First-principles data

With PBEsol0, we obtain for monoclinic ordered ScTa0.5Nb0.5O4 in P2, monoclinic (remark: doubtful: it includes the strain energy of another functional's geometry) a ΔH_mix relative to ScTaO4 (P2/c) and ScNbO4 (P2/c) of 0.028 meV/atom.